Sn<sub>3</sub>GeTe<sub>2</sub>Se<sub>2</sub> (space group Cm) by PBE (remark: doubtful: it includes the strain energy of another functional's geometry) → ΔH<sub>mix</sub> relative to Sn<sub>3</sub>GeTe<sub>4</sub> (R3m) and Sn<sub>3</sub>GeSe<sub>4</sub> (R3m) 11.99 meV atom⁻¹